Computed values

Compound, Symmetry, Theory, Electron occupation of the 4d subshell per zirconium atom, Zr 4d-band center vs. EF (occupied states) [eV], Electron occupation of the 5s subshell per indium atom, In 5s-band center vs. EF (occupied states) [eV], Electron occupation of the 5p subshell per indium atom, Electron occupation of the 6s subshell per bismuth atom
ZrInBi, "I4/mmm, #139", r²SCAN+rVV10, 3.2, -1.90, 1.3, -5.94, 1.9, 1.6